Calculated properties

With r2SCAN+D3(BJ)-ATM, we obtain for Zr4S5O3 (space group Pm) a heat of formation of -2.4 eV per atom. With HSE06@PBE, we obtain for CdZnTe2 (010) (space group Cm, #8) (thickness t = 11.1 Å) a calculated electronic band gap of 2.2 eV. With DFT-LDA, we obtain for a silver dopant on a zinc site (Ag_Zn) (site 3 of 3) in Mg2Zn3O5 (space group Cm, #8) (1 of 9 replaced) a lattice constant a of 10.62 Å, a b-axis lattice constant of 3.215 Å, a cell length c of 7.851 Å, a mean distance between the dopant and its 4 nearest neighbours of 2.170 Å and a change in cell volume per atom of 1.758 %. Calculations on Pb4Sn2S4TeSe (space group Amm2) with DFT (PBE) yield an electron effective mass m* of 0.56 m_e.